Simulation summary

Ta3Be2Si [Fddd] by DFT (r2SCAN) -> total magnetic moment per atom 0.00 μB per atom
ScSbO3 [Pnma] by DFT (r2SCAN) -> separation between the STH level and the top of the valence band 1.17 eV, EST (hole) 0.39 eV
Fe5Ge4 [I4/m] by DFT (r2SCAN) -> ρ_calc 7.74 g/cm³, energy relative to competing phases 133 meV per atom, cohesion energy 4.24 eV per atom, N(EF) 0.43 per eV per atom
pyrite-type MgSe2 by r2SCAN+rVV10 -> incompressibility 57 GPa
AuTa3C2 [P-3m1], (0001) slab by DFT (r2SCAN) -> surface energy σ 1.01 J/m2
PtHf3Ti12O32 [C2] by hybrid DFT (HSE06) -> formation energy -3.08 eV per atom
Fe3ZnC [R-3m] by DFT (r2SCAN) -> V/N 11.3 Å3/atom
CeTh7O16 [R-3m] by DFT (r2SCAN) (remark: without LO-TO splitting) -> highest optical phonon frequency at Γ 569 cm⁻¹
cubic TiSrO3 by hybrid DFT (HSE06) -> theoretical Eg^dir 3.71 eV, theoretical SOC-corrected band gap 3.32 eV; vs experiment: smallest direct gap = 3.75 eV (cubic perovskite, Γ-Γ), band gap = 3.2 eV (cubic perovskite)
Nb2SrO4 [Pmm2] by hybrid DFT (HSE06) -> theoretical Eg^dir 2.45 eV, theoretical SOC-corrected band gap 1.83 eV
CrOCl [Pmmn] by the RPA on parting layers (on PBEsol's orbitals, with r2SCAN+U+rVV10's spacing and relaxation) -> RPA exfoliation energy 12.1 meV/Å^2
ScH2I [Pcca], (010) surface by DFT (r2SCAN) -> E_vac − E_VBM 5.47 eV
Ga3Zn5Th8Si10 [Amm2], (1 1 9) slab by DFT (r2SCAN) -> surface energy σ 1.04 J/m2
BaSiC3 [R-3m], (0001) surface by DFT (r2SCAN) -> surface energy σ 0.42 J/m2
Al2La [P6/mmm], (0001) slab by DFT (r2SCAN) -> surface energy σ 1.21 J/m2
ordered Ge0.125Si0.875 [I-42m], (0 0 1) slab by r2SCAN+rVV10 (remark: may be polar) -> surface energy σ 1.57 J/m2
Ta3C2S2 [P-3m1] by DFT (r2SCAN) -> V/N 14.7 Å3/atom
BiTlS2 [R-3m] by DFT (r2SCAN) -> formation energy -0.50 eV per atom
NiPSe [Pbca] by DFT (r2SCAN) (remark: the magnetic order is undecided) -> total magnetic moment per atom 0.00 μB per atom
Co4Mn2BaAs4 [I4/mmm] by DFT (r2SCAN) -> total magnetic moment per atom 0.00 μB per atom
RhFe6NiSr8O24 [Pm-3m] by r2SCAN, quasi-harmonic to first order -> αV/3 at room temperature (r2SCAN) 13.8 ppm/°C, mean αL (r²SCAN, 300–1000 K) 15.4 ppm/°C, average Grüneisen parameter at room temperature (r2SCAN) 2.11, constant-volume thermal pressure coefficient at room temperature from the r2SCAN functional 6.48 MPa/K
AlZn2Nb [P4/mmm], (1 1 0) slab by DFT (r2SCAN) -> electron work function 4.21 eV
Sc4YBaTe8 [P2/m], face: (0 0 1) by DFT (r2SCAN) -> minimum surface energy among terminations of the (001) plane 0.38 J/m2
NaB3As [P-3m1] by hybrid DFT (HSE06) -> theoretical electronic band gap 3.12 eV
AlGeTe [P-3m1] by r2SCAN+rVV10 -> formation energy -0.33 eV per atom
TiHg10Ge4Te20 [I-4], (1 2 0) slab by r2SCAN+rVV10 (remark: perhaps lowered by a distortion) -> surface energy σ 0.42 J/m2
ZrMgCl6 [P-31c], (2-1-16) slab by r2SCAN+rVV10 -> surface energy σ 0.23 J/m2
Ni2PtSi6 [C2/c], (100) surface, no spin by DFT (r2SCAN) -> surface energy σ 0.98 J/m2
AgBa2LiTe2F2 [Pccm] by DFT (r2SCAN) -> incompressibility 42 GPa
VAg2CsSeS3 [Pna21] by r2SCAN+rVV10 -> V/N 26.9 Å3/atom
Si3C3H [R-3m] by r2SCAN+rVV10 -> shear modulus 76 GPa, tensile modulus 183 GPa
BaTm2O4 [Pnma], (100) surface by DFT (r2SCAN) -> surface energy σ 1.01 J/m2